Computed values

Task: estimate the DFT-HSE06 result for hexagonal RaMnO3 (P63/mmc, #194).
Answer: calculated E_g^dir 4.05 eV, crystallographic density D_x 7.60 g/cm³ and E_hull (compound itself excluded from the hull) -43 meV atom⁻¹